compound	symmetry	system	method	remark	result	expt.
Re-doped 2H-MoTe₂ monolayer (free-standing) with Re replacing Mo and a neighbouring adsorbed H atom	-	-	dielectric-dependent range-separated hybrid r²SCAN	the same atoms are lower as another defect; such values missed their lab check	(1−/0) thermodynamic transition level above the valence band edge 1.51 eV; (1−/0) thermodynamic transition level below the conduction band edge 0.39 eV; vacuum-aligned ε(0/-1) -3.89 eV	-
zinc-blende AlAs	F-43m	F on As's site	HSE	-	(0/2+) thermodynamic transition level above the valence band edge 0.87 eV; (0/2+) thermodynamic transition level below the conduction band edge 1.22 eV	-
m-zirconium dioxide	-	O vacancy, in its lowest form at each charge	r²SCAN	not checked against measurements	(1+/2+) thermodynamic transition level above the valence band edge 2.86 eV; d(ET − EV)/dp, +2/+1 level -8 meV/GPa; pressure dependence of the (+2/+1) level depth below EC, d(EC − ET)/dP 9 meV/GPa	-
Re on Ti's site in free-standing monolayer TiS3	-	-	r²SCAN+rVV10+SOC	a shallow level, mostly set by the cell's size; depends on the cell's size; such values missed their lab check	(0/1+) thermodynamic transition level above the valence band edge 0.27 eV; (0/1+) thermodynamic transition level below the conduction band edge 0.25 eV; vacuum-aligned ε(+1/0) -5.31 eV	-
yttrium ad-atom on a free-standing InSe sheet one layer thick	-	-	r²SCAN+rVV10+SOC	the same atoms are lower as another defect; such values missed their lab check	(0/1+) thermodynamic transition level above the valence band edge 1.36 eV; (0/1+) thermodynamic transition level below the conduction band edge 0.69 eV; vacuum-aligned ε(+1/0) -4.88 eV; (1−/0) thermodynamic transition level above the valence band edge 1.88 eV; (1−/0) thermodynamic transition level below the conduction band edge 0.17 eV; vacuum-aligned ε(0/-1) -4.36 eV	-
2H-tungsten diselenide	-	Bi incorporated on the W sublattice	HSE	spin-orbit coupling matters here, and is left out; a charge may not be stable; a lower state may be missing; this method missed its lab check	(2−/1−) thermodynamic transition level above the valence band edge 1.25 eV; (2−/1−) thermodynamic transition level below the conduction band edge 0.27 eV	-
In3AlAs4	P-43m	Cu on In's site, an ordered alloy	r²SCAN+rVV10 with HSE06 band edges	spin-orbit coupling matters here, and is left out; less sure for a partly filled d or f shell; this method missed its lab check	(2−/1−) thermodynamic transition level above the valence band edge 0.72 eV; (2−/1−) thermodynamic transition level below the conduction band edge 0.31 eV	-
rutile magnesium fluoride	P4₂/mnm	Ge incorporated on the Mg sublattice	DD-RSH-CAM	the host's gap may be too wide	(0/2+) thermodynamic transition level above the valence band edge 8.25 eV; (0/2+) thermodynamic transition level below the conduction band edge 5.95 eV; (1−/0) thermodynamic transition level above the valence band edge 11.90 eV; (1−/0) thermodynamic transition level below the conduction band edge 2.30 eV; (2−/1−) thermodynamic transition level above the valence band edge 13.02 eV; (2−/1−) thermodynamic transition level below the conduction band edge 1.18 eV	-
h-boron nitride	P6₃/mmc	Cl incorporated on the N sublattice	DD-RSH-CAM	-	(2−/0) thermodynamic transition level above the valence band edge 5.80 eV; (2−/0) thermodynamic transition level below the conduction band edge 0.93 eV	-
cubic Y2O3	Ia-3	interstitial Pd	DD-RSH-CAM	a lower state may be missing; less sure for a partly filled d or f shell; a charge may not be stable; the host's gap may be too wide; this method missed its lab check	(3+/4+) thermodynamic transition level above the valence band edge 1.71 eV; (3+/4+) thermodynamic transition level below the conduction band edge 5.37 eV; (2+/3+) thermodynamic transition level above the valence band edge 1.76 eV; (2+/3+) thermodynamic transition level below the conduction band edge 5.32 eV	-
diamond (carbon)	-	substitutional Ni	DD-RSH-CAM	less sure for a partly filled d or f shell; this method missed its lab check	(1+/2+) thermodynamic transition level above the valence band edge 0.41 eV; (1+/2+) thermodynamic transition level below the conduction band edge 5.15 eV; (0/1+) thermodynamic transition level above the valence band edge 1.51 eV; (0/1+) thermodynamic transition level below the conduction band edge 4.04 eV; (1−/0) thermodynamic transition level above the valence band edge 2.21 eV; (1−/0) thermodynamic transition level below the conduction band edge 3.35 eV	C (diamond, Fd-3m): defect level above the valence band 3 eV (for Ni, substitutional Ni, 0/- transition (acceptor), photo-EPR)
HfO2	Pca21	C on O's site next to C on O's site, in its lowest form at each charge	r²SCAN	not checked against measurements	(1+/2+) thermodynamic transition level above the valence band edge 2.59 eV; d(ET − EV)/dp, +2/+1 level -8 meV/GPa; pressure dependence of the (+2/+1) level depth below EC, d(EC − ET)/dP 19 meV/GPa	-
4H-SiC	P63mc	As on Si's site, on the 2a site with 4 C neighbours at a mean 1.88 Å	DD-RSH-CAM + a hydrogenic model with r²SCAN's band mass	this method missed its lab check	(0/1+) thermodynamic transition level above the valence band edge 3.29 eV; (0/1+) thermodynamic transition level below the conduction band edge 0.05 eV	SiC (4H, P63mc): defect level below the conduction band 67 meV (for As, donor, hexagonal site, Hall effect), defect level below the conduction band 66.8 meV (for As, donor, hexagonal site)
3R-molybdenum disulphide	-	Si incorporated on the S sublattice, on the 3a site with 3 Mo neighbours at a mean 2.40 Å	DD-RSH-CAM	a lower state may be missing	(1−/0) thermodynamic transition level above the valence band edge 0.36 eV; (1−/0) thermodynamic transition level below the conduction band edge 1.02 eV; (2−/1−) thermodynamic transition level above the valence band edge 1.00 eV; (2−/1−) thermodynamic transition level below the conduction band edge 0.38 eV	-
monoclinic ordered In₀.₁₂₅Al₀.₈₇₅N	Cm	Mo incorporated on the Al sublattice, an ordered alloy, on the 4b site with 4 N neighbours at a mean 1.90 Å	DD-RSH-CAM	less sure for a partly filled d or f shell	(2+/3+) thermodynamic transition level above the valence band edge 1.30 eV; (2+/3+) thermodynamic transition level below the conduction band edge 3.92 eV; (1+/2+) thermodynamic transition level above the valence band edge 1.92 eV; (1+/2+) thermodynamic transition level below the conduction band edge 3.30 eV; (0/1+) thermodynamic transition level above the valence band edge 3.83 eV; (0/1+) thermodynamic transition level below the conduction band edge 1.39 eV	-
added Mg atom in a-Si₃N₄	-	mean over cells' lowest sites	r²SCAN	not checked against measurements; a learned potential made the glass; the guest binds to a flaw of the glass in some cells; a charge between them is left out, as it didn't stay on the guest	(0/2+) thermodynamic transition level above the valence band edge 1.30 eV	-